We ran DFT-r2SCAN on CsRbMgFeH6 [No. 156] and found that its arithmetic mean of the Voigt and Reuss shear moduli is 13.77 GPa, its polycrystalline Young's modulus (Hill) is 34.46 GPa, its mixing energy relative to Rb2MgFeH6 and Cs2MgFeH6 in the P-3m1 structure is 3.204 meV/atom, its VRH Poisson's ratio is 0.251, its longitudinal sound velocity vl (polycrystalline) is 3.590 km s⁻¹ and its polycrystalline transverse sound velocity is 2.070 km s⁻¹.
We ran DFT (LDA) on Au substituting for Pb (site 3 of 3) in Pb3Hf2SnO9 [P3m1] (1 in 9) and found that its net spin magnetisation per cell is 1 μ_B and its largest atomic spin magnetic moment is 0.399 μ_B.
When Pd4Cu5 [No. 139] is calculated with MACE-MPA-0 (machine-learned potential), the lowest zone-centre optic mode frequency (negative when imaginary) is 93.53 1/cm.
When a neutral H interstitial in Hf6Al2N [Fm-3m] (36-atom cell) is calculated with HSE12s, the mean density of states in a window of roughly ±0.4 eV centred on EF is 0.598 states/eV per atom.
When the neutral O_i defect in perovskite KTaO3 (40-atom simulation cell) is calculated with DFT-HSE06, the calculated maximum bandgap in the neighbourhood of the Fermi energy is 3.169 eV and the calculated energy gap between occupied and unoccupied states is 3.169 eV. When undoped KTaO3 (perovskite, Pm-3m) is measured, the band gap is 3.5 eV (approximate).
When a two-dimensional structure of ordered SnSe1.5Te0.5 [No. 6] (2 monolayers) is calculated with HSE06+D3 (remark: doubtful), the electron affinity χ is 5.58 eV.
When the As_S defect (site 4 of 6) in ordered SnS1.5Se0.5 [No. 156] (substituted fraction x = 1/18) is calculated with DFT (LDA) (remark: doubtful: it includes the strain energy of another functional's geometry), the substitutional energy is 2.03 eV.
We ran AM05 on the (11-20) surface of CsO3Cl [R3m] (9.5 Å film) and found that its surface energy is 0.14 J/m2.